Calculated properties

monoclinic Ba2Ca(PO4)2 (C2/m)
functional: r²SCAN
formation enthalpy: -3.09 eV per atom

tetragonal Ca5Fe3O10 (P4/mmm)
functional: r²SCAN
volume: 12.1 Å³ per atom